DFT results

Calculations on Mn13Fe3 in Amm2 (+2.4% biaxial strain in the (100) plane, other dimensions held) with r2SCAN meta-GGA yield an average DOS within approximately ±0.4 eV of the Fermi level of 0.738 states/eV per atom, a spin polarization near the Fermi level of -50.16 %, a largest on-site spin moment of 3.717 μB, a strain-induced change in total energy of 21.35 meV atom⁻¹ and a mean in-plane normal stress in the tension-positive convention of -6.918 GPa. Calculations on HfTi2PtSe8 in P2/m (+3.6% shear strain between [100] and [010]) with rev-vdW-DF2 yield an average DOS within approximately ±0.4 eV of the Fermi level of 0.364 states/eV per atom, a strain-induced change in total energy of 3.274 meV atom⁻¹ and a shear stress of 1.282 GPa. With DFT (PBEsol), we obtain for NiAu6Al in P4/mmm (remark: doubtful) an average DOS within approximately ±0.4 eV of the Fermi level of 0.496 states/eV per atom. Calculations on RuZr5N5 in C2/m (+1.5% uniaxial strain along [100]) with rMS-RPBEl yield an average DOS within approximately ±0.4 eV of the Fermi level of 0.524 states/eV per atom. Calculations on LaPdMnGe2 in I-4m2 (spins 120° spiral) with AM05 yield an average DOS within approximately ±0.4 eV of the Fermi level of 0.556 states/eV per atom and a largest on-site spin moment of 3.399 μB. With r2SCAN meta-GGA, we obtain for ordered MnAl0.5Ga0.5Ge in Imma (spins ferromagnetic) an average DOS within approximately ±0.4 eV of the Fermi level of 0.390 states/eV per atom, a spin polarization near the Fermi level of 20.67 % and a largest on-site spin moment of 2.392 μB. Calculations on Ti3C2Si MAX phase with rSCAN yield an average DOS within approximately ±0.4 eV of the Fermi level of 0.303 states/eV per atom. Calculations on Sn8GePb7 in P-4 (-1.6% biaxial strain in the (110) plane) with r2SCAN meta-GGA yield an average DOS within approximately ±0.4 eV of the Fermi level of 0.162 states/eV per atom and a mean in-plane normal stress in the tension-positive convention of -1.059 GPa. Calculations on MnCo5Zn6 in Cmmm with DFT (PBEsol) yield an average DOS within approximately ±0.4 eV of the Fermi level of 0.965 states/eV per atom, a spin polarization near the Fermi level of -49.78 % and a largest on-site spin moment of 3.162 μB. Calculations on MnCu5Al in P4/mmm (on the lattice of MnAu5Al) with r2SCAN meta-GGA yield an average DOS within approximately ±0.4 eV of the Fermi level of 0.400 states/eV per atom and a largest on-site spin moment of 4.430 μB. Calculations on Nb2MoAl7Co in Cm with HISS yield an average DOS within approximately ±0.4 eV of the Fermi level of 0.244 states/eV per atom. With rSCAN, we obtain for Ag5Pd5Sn2 in Pmmm an average DOS within approximately ±0.4 eV of the Fermi level of 0.327 states/eV per atom.